At the r²SCAN+D4 level, orthorhombic Cl1 H3 Si1 (Cmc2₁) shows a ρ_calc of 1.38 g/cc and an E_hull (compound itself excluded from the hull) of -7 meV/atom. At the r²SCAN+U+rVV10 level, orthorhombic Cr1 I6 Mn2 (Pnnm) shows a lowest energy among non-FM spin configurations, referenced to FM of -13 meV per magnetic atom. According to r²SCAN, V4FeOsSi2 (Pm) has a ρ_calc of 8.39 g/cc, an E_hull (compound itself excluded from the hull) of 55 meV/atom, a cohesive energy (E_coh) of 5.59 eV per atom and a DOS at the Fermi level of 0.59 per eV per atom. At the the RPA on formation and cohesion (on PBEsol's orbitals) level, TiNi6Al (P-6m2) (remark: from hcp Ti) shows a formation energy from exact exchange plus RPA correlation (EXX+RPA) of -0.39 eV per atom. According to the RPA on the volume (on PBEsol's orbitals), Cs2CdF4 (I4/mmm) has a RPA atomic volume of 21.01 Å3/atom. At the r²SCAN level, rhombohedral Ca1 N2 Nb2 (R3̄m) shows a mean atomic volume of 13.6 Å3/atom. According to GGA-PBE, orthorhombic As2 K2 Pt1 (Cmcm) has a mean atomic volume of 28.6 Å3/atom. According to GGA-PBEsol, monoclinic K1 Nd1 P4 Ru4 (C2/m) (remark: 4f moments left out) has a magnetic moment of 0.00 μB per atom. According to r²SCAN, triclinic Al1 O8 Rb1 Se2 (P1̄) has a mean atomic volume of 15.7 Å3/atom. At the r²SCAN level, Li5YbMgBi3 (I4mm) (remark: the magnetic order is undecided) shows a largest local moment of 0.16 μB, a saturation magnetization of 0.01 T, an absolute DOS spin polarization at EF of 90 % and a lowest energy among non-FM spin configurations, referenced to FM of 3 meV per magnetic atom. According to r²SCAN, rhombohedral H6 Mn3 Ni1 (R3̄m) has a mean atomic volume of 7.1 Å3/atom. According to r²SCAN+U, triclinic Ca1 Mo1 O6 U1 (P1̄) has a formation enthalpy of -3.02 eV per atom. According to r²SCAN, tetragonal O7 Th1 V2 (I4/mmm) has a magnetic moment of 0.00 μB per atom. According to GGA-PBE, Fe3Sn2Sb (P6/mmm) has a magnetic moment of 0.00 μB per atom. According to GGA-PBE, cubic Li1 Mn1 N1 (F4̄3m) has a mean atomic volume of 9.7 Å3/atom. According to a test of r²SCAN+U's magnetic order (no splitting calculated), rhombohedral F6 Mn1 Ti1 (R3̄) has a HSE06 mean altermagnetic band splitting of 0.000 eV. According to r²SCAN+U, trigonal Co1 F6 Hf1 (P312) has a bulk modulus of 42 GPa. According to r²SCAN+U, triclinic La2 Ni1 O6 W1 (P1̄) has a formation enthalpy of -2.79 eV per atom. According to GGA-PBE, rhombohedral Ge1 Li8 Mg1 (R3m) has a formation enthalpy of -0.15 eV per atom. At the r²SCAN+rVV10 level, rhombohedral B1 Ca2 N5 (R3̄m) shows a mean atomic volume of 15.2 Å3/atom. According to GGA-PBE, orthorhombic B6 Cr2 Gd1 (Immm) has a formation enthalpy of -0.58 eV per atom. According to HSE, tetragonal F2 Hg3 (I4/mmm) has a theoretical band gap of 0.90 eV. According to r²SCAN, cubic Cl6 Cs3 In1 (Fm3̄m) has a formation enthalpy of -1.95 eV per atom. According to GGA-PBE, tetragonal Bi1 I1 Lu2 O4 (P4/nmm) has a formation enthalpy of -2.44 eV per atom. According to r²SCAN+rVV10, tetragonal Fe2 P2 Rb1 (I4/mmm) (nonmagnetic calculation) has a mean atomic volume of 18.7 Å3/atom. At the r²SCAN level, TmMg5Tl3 (Fmm2) shows a formation enthalpy of -0.10 eV per atom. According to GGA-PBE, trigonal F6 Ir1 Rb2 (P3̄m1) has a ρ_calc of 4.97 g/cc, an E_hull (compound itself excluded from the hull) of -84 meV/atom, a cohesive energy (E_coh) of 3.95 eV per atom and a DOS at the Fermi level of 1.29 per eV per atom. At the r²SCAN+rVV10 level, orthorhombic Na1 Pt1 Rb1 Te2 (Pmmn) shows a magnetic moment of 0.00 μB per atom. At the r²SCAN level, BaGd2PdO5 (P4/mbm) shows a theoretical band gap of 2.54 eV. According to HSEsol, tetragonal Au1 Br1 Cl2 Rb1 (I4/mmm) has a formation enthalpy of -1.03 eV per atom. At the PBE, unrelaxed level, tetragonal Cl2 Cr1 I1 Rb1 (P4₂/mcm) shows a mean altermagnetic splitting ⟨ΔE⟩ (GGA-PBE) of 0.047 eV, a max. AM spin splitting (DFT-PBE) of 0.50 eV and a maximum local magnetic moment (PBE) of 3.48 μB. At the r²SCAN level, monoclinic Ca2 Fe1 O6 Sb1 (P2₁/c) shows a formation enthalpy of -2.39 eV per atom.